DFT results

Compound; Case; Method; Remark; E(solute at its most stable site on either fracture surface) − E(solute on a substitutional site in bulk Cu) [eV]
Ag at the Σ5 (001) twist boundary in face-centred cubic Cu; one solute atom per 0.64 nm²; r2SCAN meta-GGA; not checked against measurements; -0.74